{"compound": "intermetallic Ta2Nb3Al", "space_group": "Cmmm", "method": "DFT-r2SCAN", "interband part of Im ε(ω) at a photon energy of 3 eV": 13, "interband part of Im ε(ω) at a photon energy of 5 eV": 15}
{"compound": "Co3Cr3Sb2O16", "space_group": "P1", "method": "r2SCAN+U", "N_v at 300 K [cm⁻³]": 3.2e+20, "splitting between the top valence band and the next same-spin band [eV]": 0.09, "absolute VBM↑–VBM↓ separation [eV]": 0.38}
{"compound": "intermetallic Pt2InBi", "space_group": "P-6m2", "method": "DFT-r2SCAN", "per-atom electron population of the occupied Pt(5d) states": 9.0, "occupied Pt 5d band center relative to the Fermi level [eV]": -3.33, "per-atom electron population of the occupied In(5s) states": 1.3, "occupied In 5s band center relative to the Fermi level [eV]": -5.84, "per-atom electron population of the occupied In(5p) states": 1.9, "occupied In 5p band center relative to the Fermi level [eV]": -3.54}
{"compound": "CsAg2SnCl8 (cesium silver tin chloride)", "space_group": "P-1", "method": "r2SCAN+rVV10", "effective electron mass in the b direction [mₑ]": 0.37, "effective electron mass at 3° to the [10−1] direction [mₑ]": 2.4}
{"compound": "Tl3BiSc2Se6 (thallium bismuth scandium selenide)", "space_group": "C2/m", "method": "r2SCAN+rVV10", "hull distance [meV/atom]": 5, "E_coh per atom [eV atom⁻¹]": 3.99, "ρ_calc [g/cm³]": 7.11, "DFT+SOC formation energy [eV atom⁻¹]": -1.073}
{"compound": "Sc3AsS2", "space_group": "P-3m1", "method": "DFT-r2SCAN", "Sc 3d PDOS at E_F (states/eV/Sc atom)": 0.77, "As 4s PDOS at E_F (states/eV/As atom)": 0.004, "As 4p PDOS at E_F (states/eV/As atom)": 0.075, "S 3p PDOS at E_F (states/eV/S atom)": 0.062}
{"compound": "TbCo9Si2 (terbium cobalt silicide)", "space_group": "I4_1/amd", "method": "DFT-r2SCAN", "local magnetic moment on Tb excluding 4f moments [μ_B]": -0.19, "local magnetic moment on Si excluding 4f moments [μ_B]": -0.08}
{"compound": "intermetallic Ca3Pt5Ga6", "space_group": "Pmmn", "method": "DFT-r2SCAN", "shortest Pt–Ga bond length [angstrom]": 2.54, "shortest Ca–Ga bond length [angstrom]": 2.97, "shortest Ca–Pt bond length [angstrom]": 2.98}